## HfO₂ in the polar orthorhombic phase (space group Pca2_1, No. 29) with uncompensated V_O on 1.56% of O sites, (001) film, 0% biaxial, Hf₃₂O₆₃ cell, uniform switching via Pbcm (O across cation planes)
r2SCAN+rVV10 results
mean anion displacement relative to the cations: 0.691 Å
anion effective charge Z_eff averaged over its displacement: -2.05 e

## beta-Si₃N₄ (0001) (clean surface), C atom (in CH3; bonded to 3 H, and to Si of the surface; one of 2 alike) of reacted AlMe2(OiPr) (split into Al (on N), 2 × CH3 (on Si) and C3H7O (on Si)), at a coverage of 0.67/nm²
r2SCAN+rVV10 results
remark: the surface is metastable, as it has a lower form; other products may be lower
internuclear distance of the carbon-hydrogen bond: 1.09 Å
carbon–silicon bond distance to the surface: 1.87 Å
Δz above the uppermost heavy atom of the adsorbate-free surface: 1.4 Å

## OSG network (SiCOH) of composition Si₂₂C₂₂O₃₃H₆₆ with as many CH3 groups as silicon atoms, reaction Si-CH3 + H2S → Si-SH + CH4 of one molecule with one Si-CH3 bond, at one 1.84 Å Si–C linkage selected for a low-energy saddle point, target Si bonded to 3 O and 1 C, leaving C to 3 H and 1 Si, with Si–C–X angles of 111°, 111° and 112°
rev-vdW-DF2 on r2SCAN+rVV10 geometries results
remark: barely checked against measurements; the glass is a bond-switching model; probably about 0.2 eV too low, to judge by coupled cluster on molecules
ETS (vs. free gas + empty glass): 1.81 eV
Ea (from the molecule's lowest state next to the bond): 2.26 eV

## gaseous Ta(NtBu)(OH)3, name: (tert-butylimido)trihydroxotantalum
G0W0@ωB97X-D3(BJ)//ωB97X-D3(BJ) results
remark: not checked against measurements
vertical ionization energy from occupied level 13 (counted from the HOMO, degenerate levels as one): 22.3 eV
vertical ionization energy from occupied level 14 (counted from the HOMO, degenerate levels as one): 22.6 eV
vertical ionization energy from occupied level 15 (counted from the HOMO, degenerate levels as one): 26.5 eV
vertical ionization energy from occupied level 16 (counted from the HOMO, degenerate levels as one): 30.4 eV